Computed values

compound; space group; case; theory; remark; result
NbTaSc₂O₈; C2, No. 5; N_O defect (site 4 of 4), 1 in 32; vdW-DF-C09; -; "total magnetization of the cell 1 μB; maximum spin magnetic moment on a single atom 0.621 μB"
Ge₆SSe₄Te; P3m1, No. 156; Se_Ge⁰ defect (site 6 of 6), 48-atom cell; LDA; doubtful; "total magnetization of the cell 0.184 μB; maximum spin magnetic moment on a single atom 0.124 μB"
cubic Rb2TiF6; Fm-3m; O substituting for F, 1 in 24; r2SCAN; -; "total magnetization of the cell 1 μB; maximum spin magnetic moment on a single atom 0.798 μB"
zinc-blende gallium(III) arsenide; -; Ru_Ga defect, 1 in 16; r2SCAN; -; "total magnetization of the cell 1 μB; maximum spin magnetic moment on a single atom 0.554 μB"
zinc-blende gallium(III) nitride; -; Ru_Ga defect, 1 in 16; HSE06; -; "total magnetization of the cell 1 μB; maximum spin magnetic moment on a single atom 0.639 μB"
CsCl₂; P-1, No. 2; v_Cl⁰ defect (1-fold site), 30-atom cell; LDA; -; "total magnetization of the cell 1 μB; maximum spin magnetic moment on a single atom 0.527 μB"
Ga₃InTe₂Se₂; R3m, No. 160; v_In⁰ defect, 32-atom cell; r2SCAN+D3(BJ)-ATM; doubtful: the moment doesn't fit the electron count, so bands are partly filled on this k-mesh; "total magnetization of the cell 0.704 μB; maximum spin magnetic moment on a single atom 0.148 μB"
CoIrTiSi; F-43m, No. 216; Mg_Ti defect, 25% Mg; vdW-DF-C09; not the ground state; "total magnetization of the cell 6 μB; maximum spin magnetic moment on a single atom 1.155 μB"
CrHfN; P4/nmm, No. 129; Fe_Cr defect, 1 in 8; HSE06; doubtful; "total magnetization of the cell 3.387 μB; maximum spin magnetic moment on a single atom 3.280 μB"
AlGaZnS₄; I-4, No. 82; Cu_Zn defect, 1 in 5; r2SCAN+D4; -; "total magnetization of the cell 1 μB; maximum spin magnetic moment on a single atom 0.402 μB"
antiferrodistortive strontium titanium oxide; -; Mo_Ti defect, 1 in 8; r2SCAN+D3(BJ)-ATM; -; "total magnetization of the cell 2 μB; maximum spin magnetic moment on a single atom 0.931 μB"
Sn₃Ge₂SiN₈; R3m, No. 160; v_N⁰ defect (site 4 of 4), 56-atom cell; HSE06; doubtful; total magnetization of the cell 1 μB
SnGe₃Si₂N₈; C2/m, No. 12; v_Ge⁰ defect (4-fold site), 28-atom cell; r2SCAN; -; "total magnetization of the cell 4 μB; maximum spin magnetic moment on a single atom 0.724 μB"
AuFe₄Zr; F-43m, No. 216; -; r2SCAN; -; "total magnetization of the cell 36.84 μB; maximum spin magnetic moment on a single atom 2.653 μB"
fergusonite yttrium orthoniobate; C2/c, No. 15; Cd_Nb defect, 1 in 4; r2SCAN; -; "total magnetization of the cell 3 μB; maximum spin magnetic moment on a single atom 0.522 μB"
Zn₃Cd₂MgSe₆; Cm, No. 8; Ga_Cd defect (site 2 of 2), 1 in 6; PBEsol; doubtful; "total magnetization of the cell 0.500 μB; maximum spin magnetic moment on a single atom 0.112 μB"
stannite copper zinc tin sulfide; -; Ta_Sn defect, 1 in 4; r2SCAN; doubtful: the moment doesn't fit the electron count, so bands are partly filled on this k-mesh; "total magnetization of the cell 0.715 μB; maximum spin magnetic moment on a single atom 0.410 μB"
Pu₂O₂S (plutonium(III) oxysulfide); P-3m1, No. 164; v_S⁰ defect, 30-atom cell; TM; doubtful: the moment doesn't fit the electron count, so bands are partly filled on this k-mesh; "total magnetization of the cell 61.88 μB; maximum spin magnetic moment on a single atom 5.025 μB"
Ga2Al6As5Sb3; Cm; neutral As vacancy (site 3 of 5), 32-atom cell; MS0; doubtful; "total magnetization of the cell 0.318 μB; maximum spin magnetic moment on a single atom 0.054 μB"
Mg2YBiO6; R3; W substituting for Bi, 1 in 4; r2SCAN; doubtful; "total magnetization of the cell 0.482 μB; maximum spin magnetic moment on a single atom 0.030 μB"
CrMg₅Si₆O₁₈; Ima2, No. 46; far pair; r2SCAN; -; "total magnetization of the cell 8 μB; maximum spin magnetic moment on a single atom 3.305 μB; binding energy Eb of the defect pair (negative for attraction) -0.025 eV"
scandium orthoaluminate perovskite; Pnma, No. 62; C_O defect (site 1 of 2), 8.33% C; r2SCAN; -; total magnetization of the cell 2 μB
Al₅InPAs₅; P3m1, No. 156; Sn_In defect, 1 in 4; r2SCAN; doubtful: the moment doesn't fit the electron count, so bands are partly filled on this k-mesh; "total magnetization of the cell 0.556 μB; maximum spin magnetic moment on a single atom 0.083 μB"
alpha-PbO2-type magnesium difluoride; -; Bi_Mg defect, 1 in 8; AM05; -; "total magnetization of the cell 0.999 μB; maximum spin magnetic moment on a single atom 0.547 μB"
Rb2MnF5; P4/mmm; Ti substituting for Mn, 1 in 4; rMS-RPBEl; doubtful: the moment doesn't fit the electron count, so bands are partly filled on this k-mesh; "total magnetization of the cell 4.674 μB; maximum spin magnetic moment on a single atom 4.436 μB"
Ca₃SbBr₃; Pm-3m, No. 221; Sb_Br⁰ defect, 28-atom cell; PBEsol; doubtful: the moment doesn't fit the electron count, so bands are partly filled on this k-mesh; "total magnetization of the cell 1.848 μB; maximum spin magnetic moment on a single atom 0.463 μB"
HgZn4S2Te3; Cm; Sb substituting for Zn (site 1 of 4), 1 in 12; r2SCAN; -; "total magnetization of the cell 1 μB; maximum spin magnetic moment on a single atom 0.271 μB"
Lu4Zr3O12; P-1; V substituting for Zr (site 2 of 2), 1 in 6; PBEsol; -; "total magnetization of the cell 1 μB; maximum spin magnetic moment on a single atom 0.792 μB"
Ti3GeO8; Cmmm; neutral Ti vacancy (site 2 of 2), 24-atom cell; TM; -; "total magnetization of the cell 3.961 μB; maximum spin magnetic moment on a single atom 0.701 μB"
TeAsI; C2/m; neutral As vacancy, 36-atom cell; HSE06+D3(BJ); doubtful; total magnetization of the cell 1 μB
Cd₈S₅SeTe₂; Pmm2, No. 25; As_Te defect, 1 in 4; r2SCAN+D4; doubtful; "total magnetization of the cell 0.340 μB; maximum spin magnetic moment on a single atom 0.121 μB"
CaMo2O4; Imma; W substituting for Mo, 1 in 8; GAM; -; "total magnetization of the cell 0.000 μB; maximum spin magnetic moment on a single atom 2.237 μB"